Computed values

| Compound | Case | Functional | Remark | ε(+2/+1) − E_VBM, In0.5Ga0.5As [eV] | ε(+2/0) − E_VBM, In0.5Ga0.5As [eV] | ε(+1/0) − E_VBM, In0.5Ga0.5As [eV] |
|---|---|---|---|---|---|---|
| O vacancy with 2 N in place of 2 O beside it near the interface of Al2O3 on cation-terminated In0.5Ga0.5As(001) | 0.1 Å into In0.5Ga0.5As from interface 1 (cation-terminated top (001) face of In0.5Ga0.5As, in contact with Al2O3) | TASK | one site in one model; one charge is only metastable; the same calculation in HSE06 missed its lab check | -0.88 | -0.86 | -0.84 |